According to rev-vdW-DF2, the reaction Ti(N(CH3)2)* + H* → Ti* + HN(CH3)2* on Si-terminated TiSi(210) (axes b < c < a) (remark: this method missed its lab check; the saddle is only one stage's, and another may be higher; DFT didn't follow the whole path) has a transition-state energy relative to the separately adsorbed reactants of 1.46 eV.

At the r2SCAN level, Si solute in cubic TiN in Fm$\bar{3}$m, cubic (rich limits set by the pure elements or spontaneous vacancies, ignoring other compounds) (remark: not checked against measurements) shows an activation energy for interstitial diffusion at equilibrium under Ti-rich conditions, referenced to the most stable site of 7.68 eV and an activation energy for interstitial diffusion at equilibrium under N-rich conditions, referenced to the most stable site of 9.89 eV.

According to r2SCAN+rVV10//rev-vdW-DF2, solid Nb(acac)(OMe)4 (molecular crystal, space group Pbca, 8 formula units per primitive cell, hypothetical packing copied from the Ta analogue) (remark: the same calculation in rev-vdW-DF2 missed its lab check on differences between like compounds) has a static sublimation energy without vibrational contributions of 135.7 kJ mol⁻¹ and a Δ$_{sub}$H at 298 K (approximated by static Δ$_{sub}$E − 2RT) of 130.7 kJ mol⁻¹.

At the HSE06 (relaxed in HSE06) level, a substitutional chlorine impurity (Cl_O) in an amorphous oxide of In and Zn in the atomic ratio 1:2 (at an O site originally bonded to Zn at 1.88 Å, In at 2.03 Å, In at 2.05 Å) (remark: a learned potential made the glass; not checked against measurements; one site in one model; the ion has left its site, so it's more like an interstitial near a neutral vacancy; includes a lasting rearrangement of the glass) shows a trap depth E$_c$ − E$_t$ (+/-) of -0.49 eV.

At the ωB97M-V//ωB97X-D3(BJ) level, the gas-phase dissociation ZrCl3(dmp)⁻ → ZrCl3⁻ + dmp (dmp: 3-dimethylaminopropyl) (remark: not checked against measurements; a ground state's spin is unsure) shows a ΔE of dissociation at 0 K of 3.27 eV.

At the r2SCAN-D4//ωB97X-D3(BJ) level, the gas-phase protolysis Ru(C2H5)Cp(CO)2 + N2H4 → Ru(NH2NH)Cp(CO)2 + C2H6 (remark: the same calculation in ωB97M-V missed its lab check on activation energies) shows a ΔH‡ (298 K, singlet path, vs. separated reactants) of 188.0 kJ mol⁻¹.

According to a collision-limit estimate on PBE0-D3(BJ), the gas-phase reaction GeF2(OH)2 → GeF(OH)2 + F (remark: not checked against measurements) has an upper-bound log10 k(p→∞) at 200 °C, with k in s⁻¹ of -38.9, an upper-bound log10 k(p→∞) at 300 °C, with k in s⁻¹ of -29.1 and an upper-bound log10 k(p→∞) at 400 °C, with k in s⁻¹ of -22.2.

According to CCSD(T)//ωB97X-D3(BJ), the gas-phase dissociative ionization e⁻ + Si(OMe)3 → Si(OMe)2⁺ + OCH3 + 2 e⁻ (remark: not checked against measurements) has a thermochemical threshold at 0 K of 11.43 eV.

According to HSE06, a substitutional As impurity at the Al site (AsAl) in alpha-Al$_2$O$_3$ (charge -1, spin 1/2, about C3 symmetry, nucleus: As with 3 O at 1.98 Å, part of the defect and with the most spin) (remark: the isotropic part lacks core polarization; in a test radical the isotropic part was over 25% off the all-electron value) has a principal HFCC A(⁷⁵As), smallest in magnitude of 328 MHz, a ⁷⁵As principal hyperfine coupling constant of intermediate magnitude of -672 MHz and a largest-magnitude principal value of the ⁷⁵As hyperfine tensor of -672 MHz.

According to r2SCAN+rVV10, a top Y atom (originally bonded to 5 O) on bare bixbyite-type Y$_2$O$_3$(111) (1.94 nm² cell) has an Y Bader charge of 2.19 e and a minimum Y-surface bond length of 2.18 Å.

According to rev-vdW-DF2//r2SCAN+rVV10, bis(2,4-dimethylpentadienyl)ruthenium adsorbed on a full inhibitor layer of acetic acid (bound by AcOH + NH2* → C2H3O2* + NH3; 4.3 per nm²) on a-Si$_3$N$_4$ with an areal density of 4.3 per nm² for NH$_2$ and 4.3 per nm² for NH (1.16 nm² cell) (remark: not checked against measurements; one patch of a glass that a learned potential made; the slab has a lower form) has an E$_{ads}$ of the molecule (negative = bound) of -0.67 eV.

According to transition-state theory on r2SCAN+rVV10, the reaction [CHO2]* + Hf(NMe2)4 → NMe2* + [CHO2]Hf(NMe2)3* (Hf(NMe2)4 = tetrakis(dimethylamido)hafnium) at a full inhibitor layer of HCOOH (bound by HCOOH → CHO2* + ½ H2; 7.6 per nm²) on bare Ru(0001) (1.57 nm² cell, gas at 10 Pa) (remark: not checked against measurements; an inhibitor lifts off the surface, over an unknown barrier; includes a rearrangement of the surface; with estimated vibrations) has a log10(ν / s⁻¹) of the reaction out of the adsorbed state at 250 °C of 8.6 and a log10(k/s⁻¹) from the adsorbed state at 250 °C of -12.3.

At the B2GP-PLYP-D3(BJ)//ωB97X-D3(BJ) level, the gas-phase dissociative ionization e⁻ + C2F3 → CF2⁺ + CF + 2 e⁻ (parent molecule: trifluorovinyl radical) (remark: not checked against measurements) shows a thermochemical threshold at 0 K of 14.05 eV.

At the B2GP-PLYP-D3(BJ)//ωB97X-D3(BJ) level, the vapor-phase elimination of atomic F from ReO$_3$F to give ReO$_3$ (remark: not checked against measurements) shows a D_0 of 5.53 eV.

According to HSE06 (partly with r2SCAN force constants) + T-matrix and Boltzmann transport, a substitutional S impurity at the N site (SN) in cubic BN (charge +1, no free-carrier scattering, 1e20 defects/cm³) (remark: the same calculation in r2SCAN missed its lab check on dopants that give free carriers; the defect's scattering is probably a little low) has a lattice thermal conductivity κ$_L$ at 200 K of 1150 W/(m K), a lattice thermal conductivity κ$_L$ at 400 K of 427 W/(m K) and a lattice thermal conductivity κ$_L$ at 600 K of 326 W/(m K).

According to scalar-relativistic r2SCAN, a free pair of neutral sulfur and yttrium atoms (lowest electronic state found, head-on collision, by centre-of-mass energy) (remark: not checked against measurements) has a minimum interatomic separation R$_{min}$ in a collision at 1000 eV of 0.531 Å and a minimum interatomic separation R$_{min}$ in a collision at 3000 eV of 0.357 Å.

At the B3LYP-D4/C-PCM with no outer waters level, [TeOF(OH)$_4$]⁻(aq) (octahedral, singlet) shows a bond distance R(Te–F) of 2.004 Å, a length of the terminal Te–oxo bond of 1.855 Å, a shortest distance from Te to a coordinated hydroxide oxygen of 1.975 Å and a length of the longest tellurium–hydroxide bond of 1.997 Å.

At the r2SCAN ΔSCF on r2SCAN+rVV10 geometries level, an O atom (in Cl2MoO2; bonded to Mo) of reacted MoO2Cl2 (turned into Cl3MoO2 (with Cl from the slab, on Si)) on Si(100)-(2×1), with one Cl on each dimer atom (coverage 0.85 per nm²) (remark: not checked against measurements; other products may be lower) shows a ΔBE_initial(O 1s) vs. O bonded to Mo in MoO$_2$Cl$_2$(g) of 0.84 eV.

According to ωB97M-V//ωB97X-D3(BJ), the gas-phase abstraction Ni(acac)2 + Cl → Ni(CH3C(O)CHC(CH2)O)(acac) + HCl (acac: acetylacetonate) (remark: this method missed its lab check on transition metals' reaction enthalpies; a ground state's spin is unsure) has a heat of reaction ΔH at 298 K of -37.3 kJ mol⁻¹, a ΔG$_{rxn}$ (100 °C, 1 bar) of -45.5 kJ mol⁻¹, a ΔG$_{rxn}$ (200 °C, 1 bar) of -48.1 kJ mol⁻¹, a ΔG$_{rxn}$ (300 °C, 1 bar) of -50.7 kJ mol⁻¹ and a ΔG$_{rxn}$ (400 °C, 1 bar) of -53.5 kJ mol⁻¹.

At the r2SCAN + spin-orbit coupling + Boltzmann transport with a constant mean free path level, CoPdP in P4/nmm (r2SCAN structure) (remark: the same calculation in r2SCAN missed its lab check; the mean Hall coefficient's sign depends on the scattering that is assumed) shows a weak-field ordinary Hall coefficient at 295 K with the magnetic field along the a axis of -14.0 ×10⁻¹⁰ m³/C, a low-field ordinary Hall coefficient R$_H$ at 295 K for B ∥ c of -14.7 ×10⁻¹⁰ m³/C and an orientation-averaged normal Hall coefficient at 295 K (low field, negative for n-type conduction) of -14.2 ×10⁻¹⁰ m³/C.

At the r2SCAN molecular dynamics level, the recoil ejection of O from the surface of bare α-quartz SiO2(0001), closed by siloxane bridges (kick along the outward normal to the O atom, which has 2 O-Si bonds to the surface and is outermost, 1.44 nm² cell at 0 K, one trajectory after a recoil of 10.5 eV) shows an upward displacement of the O atom at 4.93 fs of 0.54 Å, an upward displacement of the O atom at 10.93 fs of 1.06 Å, an upward displacement of the O atom at 20.11 fs of 1.56 Å, an upward displacement of the O atom at 33.93 fs of 2.04 Å and an upward displacement of the O atom at 54.65 fs of 2.52 Å.

According to RPBE, S replacing Al at the (112)[1$\bar{1}$0] STGB in θ-CuAl$_2$ (one solute atom per 0.83 nm²) (remark: not checked against measurements; the fracture surfaces are metastable) has a Rice-Wang change in cleavage work per impurity atom (negative when embrittling), impurity at its minimum-energy site on either cleaved surface of -1.70 eV.

At the r2SCAN ΔSCF on r2SCAN+rVV10 geometries level, a Ti atom (bonded to 4 Cl, and to O of the surface) of intact adsorbed TiCl4 on amorphous InGaZnO4 with 6.9 OH per nm² (coverage 0.86 per nm²) (remark: not checked against measurements; one small patch, and a learned potential made the glass; the surface is metastable, as it has a lower form; a bond of the surface opens; less sure for a transition metal in a compound) shows an initial-state part of BE(Ti 2p3/2) − BE(2p3/2 of Ti bonded to 4 Cl in TiCl$_4$ gas) of -1.22 eV.

According to r2SCAN on r2SCAN+rVV10 geometries, a surface Pt atom (bonded to 9 Pt, and to Mo of the adsorbate; 0.1 Å above the adsorbate-free surface's top heavy atom) beside the adsorbed product of the step MoO2Cl2 → MoO2Cl* + Cl* on bare Pt(111) (coverage 0.94 per nm²) (remark: the program warned about the relaxation's electronic state; the product may have lower forms) has a ground-state Bader charge of Pt of -0.27 e and a Pt Bader charge (core-hole state, incl. hole charge) of -0.21 e.